Simulation summary

crystal; case; theory; Ba–N(NH₃) WBI; smallest Ba–O(water) Wiberg bond index (WBI); largest Wiberg index between barium and any aqua ligand
[Ba(NH3)(H2O)8]2+ in water; capped square antiprismatic, singlet; ωB97M-V/SMD//B3LYP-D4 with no outer waters; 0.05; 0.03; 0.04